First-principles data

When Sc3Fe2Cu6Ni in R-3m is calculated with PET-OMat-S (machine-learned potential), the lowest optical phonon at the zone centre (negative if imaginary) is 79.29 cm⁻¹.

We ran GGA-PBEsol on Ca2Sb2O7 in P21 (remark: without LO-TO splitting) and found that its highest zone-center phonon frequency is 757 cm⁻¹.

When LaSbS in P4/nmm is calculated with r2SCAN meta-GGA (remark: doubtful: it includes the strain energy of another functional's geometry), the formation energy is -1.83 eV per atom.

We ran GGA-PBEsol on CaInSbSe in R3m and found that its density is 4.199 g/cm³, its mean distance to the nearest neighbour is 2.755 Å, its lattice constant a is 4.627 Å, its lattice constant c is 22.76 Å and its mean distance from the Ca site to its 4 nearest neighbours is 2.882 Å.